First-principles data

Formula  Space group  Theory  Result
Pt12GaSn3  P4/mmm  r2SCAN meta-GGA  ⟨q_Bader⟩(Pt) -0.39 e; ⟨q_Bader⟩(Ga) 0.99 e; ⟨q_Bader⟩(Sn) 1.25 e
Ba10Ge7O3  P-6m2  r2SCAN meta-GGA  ⟨q_Bader⟩(Ba) 1.24 e; ⟨q_Bader⟩(Ge) -1.11 e; ⟨q_Bader⟩(O) -1.49 e
TaRuTe4  Pmn2_1  r²SCAN+rVV10  ⟨q_Bader⟩(Ru) -0.21 e; ⟨q_Bader⟩(Ta) 1.38 e; ⟨q_Bader⟩(Te) -0.29 e
Lu3SbO7  P-1  r2SCAN meta-GGA  ⟨q_Bader⟩(Lu) 2.23 e; ⟨q_Bader⟩(Sb) 3.08 e; ⟨q_Bader⟩(O) -1.40 e
Mg2ZnAs2  Ibam  r2SCAN meta-GGA  ⟨q_Bader⟩(Mg) 1.63 e; ⟨q_Bader⟩(Zn) 0.34 e; ⟨q_Bader⟩(As) -1.80 e
Pd12Pt3Au  P4/mmm  r2SCAN meta-GGA  ⟨q_Bader⟩(Pd) 0.07 e; ⟨q_Bader⟩(Pt) -0.22 e; ⟨q_Bader⟩(Au) -0.17 e
NbNiB2  Pnma  r2SCAN meta-GGA  ⟨q_Bader⟩(Nb) 1.52 e; ⟨q_Bader⟩(Ni) -0.17 e; ⟨q_Bader⟩(B) -0.68 e
Ca2ScPd4Ga3  P-4m2  r2SCAN meta-GGA  ⟨q_Bader⟩(Ca) 1.42 e; ⟨q_Bader⟩(Sc) 1.52 e; ⟨q_Bader⟩(Pd) -1.08 e; ⟨q_Bader⟩(Ga) -0.02 e
FeNi2Zn  I4/mmm  r2SCAN meta-GGA  ⟨q_Bader⟩(Fe) 0.43 e; ⟨q_Bader⟩(Ni) -0.30 e; ⟨q_Bader⟩(Zn) 0.17 e
La6PdIn3  P2_1/m  r2SCAN meta-GGA  ⟨q_Bader⟩(La) 0.98 e; ⟨q_Bader⟩(Pd) -1.86 e; ⟨q_Bader⟩(In) -1.33 e
LiBaIrF6  P312  r2SCAN meta-GGA  ⟨q_Bader⟩(Li) 0.92 e; ⟨q_Bader⟩(Ba) 1.77 e; ⟨q_Bader⟩(Ir) 1.72 e; ⟨q_Bader⟩(F) -0.73 e
MnBe12  I4/mmm  r2SCAN meta-GGA  ⟨q_Bader⟩(Mn) 0.19 e; ⟨q_Bader⟩(Be) 1.12 e
MnScInTe3  Pnma  r²SCAN+rVV10  ⟨q_Bader⟩(Mn) 0.86 e; ⟨q_Bader⟩(Sc) 1.68 e; ⟨q_Bader⟩(In) 0.58 e; ⟨q_Bader⟩(Te) -1.04 e
LaPdAg4  F-43m  r2SCAN meta-GGA  ⟨q_Bader⟩(La) 1.55 e; ⟨q_Bader⟩(Pd) -0.60 e; ⟨q_Bader⟩(Ag) -0.24 e
ordered NiGa0.25Al0.75  P4/mmm  r2SCAN meta-GGA  ⟨q_Bader⟩(Ni) -1.48 e; ⟨q_Bader⟩(Ga) 0.28 e; ⟨q_Bader⟩(Al) 1.88 e
V8Ga2C3N3  P-3m1  r2SCAN meta-GGA  ⟨q_Bader⟩(V) 1.43 e; ⟨q_Bader⟩(Ga) -0.65 e; ⟨q_Bader⟩(C) -1.67 e; ⟨q_Bader⟩(N) -1.70 e
K2NiFe(CN)6  Fm-3m  r2SCAN meta-GGA  ⟨q_Bader⟩(K) 0.93 e; ⟨q_Bader⟩(Ni) 1.40 e; ⟨q_Bader⟩(Fe) 1.04 e; ⟨q_Bader⟩(C) 0.81 e; ⟨q_Bader⟩(N) -1.53 e
Sr2Ag2Au  C2/m  r2SCAN meta-GGA  ⟨q_Bader⟩(Sr) 1.36 e; ⟨q_Bader⟩(Ag) -0.82 e; ⟨q_Bader⟩(Au) -1.08 e
CsAgP2O6  P21/c  r2SCAN meta-GGA  ⟨q_Bader⟩(Cs) 0.91 e; ⟨q_Bader⟩(Ag) 0.74 e; ⟨q_Bader⟩(P) 3.85 e; ⟨q_Bader⟩(O) -1.56 e
C14H16CdCl4N2  P2_1/c  r²SCAN+rVV10  ⟨q_Bader⟩(N) -1.19 e; ⟨q_Bader⟩(H) 0.23 e; ⟨q_Bader⟩(Cd) 1.22 e; ⟨q_Bader⟩(C) 0.02 e; ⟨q_Bader⟩(Cl) -0.69 e
Ti2SiP3  P-4m2  r2SCAN meta-GGA  ⟨q_Bader⟩(Ti) 1.47 e; ⟨q_Bader⟩(Si) 0.37 e; ⟨q_Bader⟩(P) -1.10 e
half-Heusler TiRhSb  F-43m  r2SCAN meta-GGA  ⟨q_Bader⟩(Ti) 1.47 e; ⟨q_Bader⟩(Rh) -1.32 e; ⟨q_Bader⟩(Sb) -0.15 e
C21H14O5  P-1  r²SCAN+rVV10  ⟨q_Bader⟩(C) 0.24 e; ⟨q_Bader⟩(H) 0.06 e; ⟨q_Bader⟩(O) -1.19 e
Na2Cu2SnS4  C2/m  r2SCAN meta-GGA  ⟨q_Bader⟩(Na) 0.87 e; ⟨q_Bader⟩(Cu) 0.45 e; ⟨q_Bader⟩(Sn) 1.61 e; ⟨q_Bader⟩(S) -1.06 e